Simulation summary

Formula, Symmetry, Case, Theory, Remark, Result
α-Al2O3, R-3c, "C on Al's site next to a vacancy of Al, charge +3, spin 5/2, about C1 symmetry, nucleus: O with 3 Al at 1.86 to 1.94 Å, 8.9 Å from the atom with the most spin, mean of 2 alike", HSE06 hybrid DFT, -, isotropic hyperfine interaction with the oxygen-17 nucleus -9.53 MHz; A_dip(¹⁷O) (A∥ = A_iso + 2A_dip) -24.1 MHz; quadrupolar coupling constant χ of oxygen-17 -13.0 MHz; nuclear quadrupole coupling asymmetry η 0.21; Voronoi spin population of the atom 0.774 electrons; s contribution to the site's PAW-sphere spin magnetisation 0.012 electrons
A-La₂O₃, -, "F-Ge pair (F_O–Ge_La), charge -1, spin 1/2, on the O site with 4 La at a mean 2.39 Å, about C1 symmetry, nucleus: O with 1 Ge at 1.99 Å and 5 La at 2.63 to 2.96 Å, 1.99 Å from the atom with the most spin", DD-PBE0 on HSE06 geometries, this charge is never the stable one, isotropic hyperfine interaction with the oxygen-17 nucleus -4.08 MHz; A_dip(¹⁷O) (A∥ = A_iso + 2A_dip) -6.78 MHz; quadrupolar coupling constant χ of oxygen-17 -3.23 MHz; Voronoi spin population of the atom 0.056 electrons
monoclinic HfO₂, P2₁/c, "Lu incorporated on the Hf sublattice, charge 0, spin 1/2, about C1 symmetry, nucleus: O with 3 Hf at 2.04 to 2.20 Å, 2.69 Å from the atom with the most spin", HSE06 hybrid DFT, "a lower, rearranged state exists", isotropic hyperfine interaction with the oxygen-17 nucleus -11.6 MHz; A_dip(¹⁷O) (A∥ = A_iso + 2A_dip) -10.9 MHz; quadrupolar coupling constant χ of oxygen-17 -1.71 MHz; nuclear quadrupole coupling asymmetry η 0.85; Voronoi spin population of the atom 0.062 electrons; s contribution to the site's PAW-sphere spin magnetisation 0.002 electrons
baddeleyite (O₂Zr), -, "Cr incorporated on the Zr sublattice, charge -2, spin 2, about C1 symmetry, nucleus: O with 2 Zr at 1.96 to 1.97 Å, 2.66 Å from the atom with the most spin", PBEsol on HSE06 geometries, -, isotropic hyperfine interaction with the oxygen-17 nucleus -4.83 MHz; A_dip(¹⁷O) (A∥ = A_iso + 2A_dip) -0.87 MHz; quadrupolar coupling constant χ of oxygen-17 0.87 MHz; Voronoi spin population of the atom 0.027 electrons
hafnon (HfO₄Si), -, "Co incorporated on the Hf sublattice, charge -1, spin 2, about C2v symmetry, nucleus: O with 1 Si at 1.62 Å, 1 Hf at 2.10 Å and 1 Co at 2.12 Å, 2.12 Å from the atom with the most spin, mean of 2 alike", PBEsol on HSE06 geometries, -, isotropic hyperfine interaction with the oxygen-17 nucleus -12.3 MHz; A_dip(¹⁷O) (A∥ = A_iso + 2A_dip) -5.98 MHz; quadrupolar coupling constant χ of oxygen-17 3.35 MHz; Voronoi spin population of the atom 0.139 electrons
OZn, -, "Li-S pair (Li_Zn–S_O), charge 0, spin 1/2, about Cs symmetry, nucleus: O with 4 Zn at 1.95 to 1.99 Å, 3.29 Å from the atom with the most spin, mean of 2 alike", r2SCAN on HSE06 geometries, this charge is never the stable one; in a test radical the isotropic part was over 25% off the all-electron value, isotropic hyperfine interaction with the oxygen-17 nucleus -2.62 MHz; A_dip(¹⁷O) (A∥ = A_iso + 2A_dip) -3.93 MHz
rutile SnO2, P42/mnm, "Ga on Sn's site next to N on O's site, charge -1, spin 1/2, about C2v symmetry, nucleus: O with 3 Sn at 2.05 to 2.07 Å, 3.22 Å from the atom with the most spin, mean of 2 alike", PBEsol on HSE06 geometries, -, isotropic hyperfine interaction with the oxygen-17 nucleus 2.36 MHz; A_dip(¹⁷O) (A∥ = A_iso + 2A_dip) 0.28 MHz; quadrupolar coupling constant χ of oxygen-17 6.25 MHz; Voronoi spin population of the atom -0.004 electrons
bixbyite In2O3, Ia-3, "Sn on In's site next to interstitial O, charge 0, spin 1/2, on the In site with 6 O at a mean 2.19 Å, about C1 symmetry, nucleus: O with 4 In at 2.08 to 2.25 Å, 2.52 Å from the atom with the most spin", DD-PBE0 on HSE06 geometries, this charge is never the stable one, isotropic hyperfine interaction with the oxygen-17 nucleus -6.43 MHz; A_dip(¹⁷O) (A∥ = A_iso + 2A_dip) -4.91 MHz; quadrupolar coupling constant χ of oxygen-17 1.19 MHz; Voronoi spin population of the atom 0.025 electrons